Simulation summary

At the mBEEF level, Ni2SnAs (space group Pmmn) (remark: doubtful: it includes the strain energy of another functional's geometry) shows a formation energy of -0.37 eV per atom.